Computed values

Calculations on the reaction Ru(C6H6)(chd)* → Ru(cyclo[CCHCHCHCHCH])(chd)* + H* on Ru(10-15) precovered with 5.9 O per nm² (1.69 nm² cell, chd: 1,3-cyclohexadiene) with harmonic transition-state theory on r2SCAN+rVV10//rev-vdW-DF2 (remark: the same calculation in rev-vdW-DF2 missed its lab check on clean surfaces' barriers; the layer rearranges into a higher form than its reference, and a lower one may exist; the search may have missed a lower arrangement of the layer; may be too fast, as any rise to the separated fragments isn't counted) yield a log10 of the unblocked reaction probability per gas-surface encounter at 300 °C (no blocking by the layer) of 0.0.